r2SCAN+rVV10 gives the reaction Ge-H* + PH2(tBu) → Ge-PH2* + isobutane (PH2(tBu) = (tert-butyl)phosphine) on Si0.5Ge0.5(100)-(2×1), with one H on each dimer atom (1.22 nm² cell) (remark: one random arrangement of the alloy) a length of the new P-Ge bond in the product of 2.34 angstrom.